- B1 PbSe, point defect H_Se: DD-RSH-CAM shortest H–Pb bond length, q = +1 2.26 Å, off-center displacement of H (charge state +1) 1.02 Å